Computed values

- InGaZnO4 (amorphous, low density, 5.53 g/cm³), O atom (bonded to 1 In, 1 Ga and 1 Zn; 3.65 Å from the defect) at interstitial H (charge -1; as H on metal; nearest metals Zn at 1.8 Å, In at 1.9 Å, Ga at 2.6 Å, Zn at 2.7 Å and Ga at 3.4 Å): LAK on r2SCAN geometries (remark: such values missed their lab check; a learned potential made the glass; usually not the lowest form at this charge) ¹⁷O quadrupolar coupling constant C_Q 3.93 MHz
- amorphous In-Ga-Zn oxide (In:Ga:Zn = 5:1:6), O atom (bonded to 4 In; 2.29 Å from the defect) at an O vacancy (charge +2; the missing O was bonded to 4 In; nearest metals In at 1.8 Å, In at 2.2 Å, In at 2.2 Å, In at 2.8 Å and In at 3.6 Å): LAK on r2SCAN geometries (remark: such values missed their lab check; a learned potential made the glass; includes a lasting rearrangement of the glass; the sign means little, as η is near 1) ¹⁷O quadrupolar coupling constant C_Q 1.75 MHz
- amorphous multicomponent oxide with In, Ga and Zn cations in a mole ratio of 2:1:2, O atom (bonded to 2 In, 1 Ga and 1 Zn; 2.90 Å from the defect) (the higher in coupling of 2 such) at an O vacancy holding one H (charge +1; as H on metal; the missing O was bonded to 2 In and 2 Zn; nearest metals Zn at 1.8 Å, Zn at 1.9 Å, In at 2.2 Å, In at 2.6 Å and Ga at 3.4 Å): DFT (r2SCAN) (remark: such values missed their lab check; a learned potential made the glass) ¹⁷O quadrupolar coupling constant C_Q -1.74 MHz, quadrupolar asymmetry parameter ηQ 0.59
- amorphous In-Ga oxide (In:Ga = 2:1), O atom (of a hydroxyl; neighbours Ga at 1.91 Å (which has 4 O), Ga at 1.95 Å (5 O); H at 1.016 Å; 1.02 Å from the defect) at interstitial H (charge +1; as a hydroxyl; nearest metals Ga at 2.3 Å, Ga at 2.5 Å, In at 2.7 Å, In at 3.1 Å and In at 3.3 Å): HSE06 on r2SCAN geometries (remark: such values missed their lab check; a learned potential made the glass; includes a lasting rearrangement of the glass) ¹⁷O quadrupolar coupling constant C_Q 5.26 MHz, quadrupolar asymmetry parameter ηQ 0.38
- amorphous multicomponent oxide with In, Ga and Zn cations in a mole ratio of 2:1:3, O atom (bonded to 3 In and 1 Zn; 3.89 Å from the defect) at an O vacancy holding two H (charge 0; as two H on metals; the missing O was bonded to 1 In and 2 Zn; nearest metals Zn at 2.2 Å, In at 2.2 Å, Zn at 2.4 Å, In at 2.9 Å and Zn at 3.2 Å): LAK on r2SCAN geometries (remark: such values missed their lab check; a learned potential made the glass; the sign means little, as η is near 1) ¹⁷O quadrupolar coupling constant C_Q 2.40 MHz
- amorphous multicomponent oxide with In, Ga and Zn cations in a mole ratio of 3:1:2, O atom (bonded to 2 In and 1 Ga; 3.59 Å from the defect) at interstitial H (charge +1; as a hydroxyl; nearest metals In at 2.5 Å, Zn at 2.5 Å, Zn at 2.5 Å, Ga at 2.7 Å and Ga at 3.0 Å): DFT (r2SCAN) (remark: such values missed their lab check; a learned potential made the glass) ¹⁷O quadrupolar coupling constant C_Q 5.87 MHz, quadrupolar asymmetry parameter ηQ 0.87
- amorphous multicomponent oxide with In, Ga and Zn cations in a mole ratio of 10:1:1, O atom (bonded to 3 In; 2.53 Å from the defect) at interstitial H (charge -1; as H on metal; nearest metals In at 1.9 Å, In at 2.2 Å, In at 2.5 Å, In at 3.4 Å and In at 3.6 Å): LAK on r2SCAN geometries (remark: such values missed their lab check; a learned potential made the glass; usually not the lowest form at this charge; includes a lasting rearrangement of the glass) ¹⁷O quadrupolar coupling constant C_Q 5.12 MHz
- amorphous Ga-Zn oxide (Ga:Zn = 1:2), O atom (bonded to 1 Ga and 3 Zn; 3.85 Å from the defect) at interstitial H (charge +1; as a hydroxyl; nearest metals Zn at 2.3 Å, Zn at 2.4 Å, Ga at 2.5 Å, Zn at 2.5 Å and Zn at 2.6 Å): HSE06 on r2SCAN geometries (remark: such values missed their lab check; a learned potential made the glass) ¹⁷O quadrupolar coupling constant C_Q 2.81 MHz